DFT results

CsLiCl2 in P4/nmm, Te substituting for Cl (6-fold site), 1 in 16 by PBEsol → cell spin magnetic moment 1 Bohr magnetons, maximum local spin moment 0.489 Bohr magnetons
triclinic Rb₃RhF₆ in P1̄, No. 2, neutral interstitial Rb (Rbᵢ), periodic cell with 30 atoms by PBEsol → cell spin magnetic moment 1 Bohr magnetons, maximum local spin moment 0.701 Bohr magnetons
monoclinic Sr₂CaPbS₄ in P2/m, No. 10, Al-on-Pb substitution (AlPb), Al doping level: 16.7% by OFR2 → cell spin magnetic moment 1 Bohr magnetons, maximum local spin moment 0.269 Bohr magnetons
orthorhombic Mg₂SiO₄ in Cmc2₁, No. 36, Sb-on-Si substitution (SbSi), sublattice concentration 1/6 by PBEsol → cell spin magnetic moment 0.996 Bohr magnetons, maximum local spin moment 0.154 Bohr magnetons
RhGaSe₃, Sn-on-Ga substitution (SnGa) in a sheet, sublattice concentration 1/4 by r2SCAN+D3(BJ) (remark: doubtful) → cell spin magnetic moment 0.333 Bohr magnetons, maximum local spin moment 0.070 Bohr magnetons
Hf3TiO8 in Pm, La substituting for Hf (site 3 of 3), 1 in 12 by WC → cell spin magnetic moment 1 Bohr magnetons, maximum local spin moment 0.457 Bohr magnetons
orthorhombic BiGaO₃ in Pmc2₁, No. 26, Sn-on-Bi substitution (SnBi), sublattice concentration 1/6 by LDA → cell spin magnetic moment 1 Bohr magnetons, maximum local spin moment 0.582 Bohr magnetons
triclinic Rb₂Ba₃Cu₂Sb₂S₁₀ in P1̄, No. 2, As-on-S substitution (AsS) (next to 1 Sb), sublattice concentration 1/20 by PBEsol (remark: doubtful) → cell spin magnetic moment 0.333 Bohr magnetons, maximum local spin moment 0.115 Bohr magnetons
orthorhombic ordered Hf₀.₂₅Zr₀.₇₅O₂ in C222, No. 21, Sc-on-Zr substitution (ScZr) (site 1 of 2), sublattice concentration 1/12 by PBEsol (remark: doubtful: the moment doesn't fit the electron count, so bands are partly filled on this k-mesh) → cell spin magnetic moment 0.657 Bohr magnetons, maximum local spin moment 0.062 Bohr magnetons
orthorhombic Hg₅O₄Cl₂ in Ibam, No. 72, neutral Hg-site vacancy (VHg) (site 3 of 3), periodic cell with 44 atoms by r²SCAN (remark: doubtful: the moment doesn't fit the electron count, so bands are partly filled on this k-mesh) → cell spin magnetic moment 1.807 Bohr magnetons, maximum local spin moment 0.295 Bohr magnetons
H₂P₂ZrO₆, N-on-O substitution (NO) in a sheet, sublattice concentration 1/18 by r2SCAN+rVV10 → cell spin magnetic moment 1 Bohr magnetons, maximum local spin moment 0.554 Bohr magnetons
Fe-langasite Sr₃Fe₃Si₂SbO₁₄, Zn-on-Fe substitution (ZnFe), sublattice concentration 1/6 by r2SCAN+rVV10 (remark: not the ground state) → cell spin magnetic moment 24 Bohr magnetons, maximum local spin moment 3.902 Bohr magnetons